Task: estimate the r2SCAN+rVV10 result for polar orthorhombic (Pca21) ZrO2 with Ba on 6.25% of the cation sites and Ta on 12.5% of the cation sites (stress-free, one quasi-random Zr26Ta4Ba2O64 cell, uniform polarization reversal with oxygen crossing the cation planes, through Pbcm).
Answer: mean anion displacement between the two polarization states, relative to the cations 0.664 Å and effective anion charge averaged over the switching path -2.06 e

Task: estimate the r2SCAN+rVV10 result for polar orthorhombic ZrO2 (space group Pca2_1) with 3.12% of the cations replaced by Ca and 3.12% by W (stress-free, one quasi-random Zr30CaWO64 cell, uniform polarization reversal with the polar and spacer layers swapping roles).
Answer: mean anion displacement between the two polarization states, relative to the cations 0.569 Å and effective anion charge averaged over the switching path -1.97 e

Q: What does r2SCAN+rVV10 give for polar orthorhombic Hf0.5Zr0.5O2 (space group Pca2_1) with 3.12% of the cations replaced by Mg and 3.12% by W (stress-free, one quasi-random Hf15Zr15MgWO64 cell, uniform polarization reversal through the tetragonal structure) (remark: the tetragonal structure is no minimum here, so the path may pass by others)?
A: The mean anion displacement between the two polarization states, relative to the cations is 0.564 Å and the effective anion charge averaged over the switching path is -1.96 e.

Q: What does r2SCAN+rVV10 give for wurtzite GaN with Be on 8.33% of the cation sites and Ti on 8.33% of the cation sites (stress-free, one quasi-random Ga40Be4Ti4N48 cell, uniform polarization reversal through the layered hexagonal structure)?
A: The mean anion displacement between the two polarization states, relative to the cations is 1.246 Å and the effective anion charge averaged over the switching path is -2.98 e.

Task: estimate the r2SCAN+rVV10 result for wurtzite GaN with Sr on 16.7% of the cation sites and Ge on 16.7% of the cation sites (stress-free, one quasi-random Ga32Sr8Ge8N48 cell, uniform polarization reversal through the layered hexagonal structure).
Answer: mean anion displacement between the two polarization states, relative to the cations 1.289 Å and effective anion charge averaged over the switching path -2.99 e

Q: What does r2SCAN+rVV10 give for polar orthorhombic (Pca21) Hf0.5Zr0.5O2 with Sr on 3.12% of the cation sites and compensating vacancies on 1.56% of the O sites ((111) film at +2% biaxial strain, one quasi-random Zr16Hf15SrO63 cell, uniform polarization reversal with oxygen crossing the cation planes, through Pbcm)?
A: The mean anion displacement between the two polarization states, relative to the cations is 0.745 Å and the effective anion charge averaged over the switching path is -2.03 e.

Q: What does r2SCAN+rVV10 give for polar orthorhombic (Pca21) HfO2 with Sr on 3.12% of the cation sites, compensating vacancies on 1.56% of the O sites and uncompensated vacancies on 3.12% of the O sites (stress-free, one quasi-random Hf31SrO61 cell, uniform polarization reversal through the tetragonal structure)?
A: The mean anion displacement between the two polarization states, relative to the cations is 0.541 Å and the effective anion charge averaged over the switching path is -1.94 e.

Q: What does r2SCAN+rVV10 give for the polar Pca2₁ phase of ZrO2 with 6.25 cat.% La and compensating vacancies on 1.56% of O sites ((001) film at +2% biaxial strain, one quasi-random Zr30La2O63 cell, uniform polarization reversal through the tetragonal structure)?
A: The mean anion displacement between the two polarization states, relative to the cations is 0.425 Å and the effective anion charge averaged over the switching path is -1.88 e.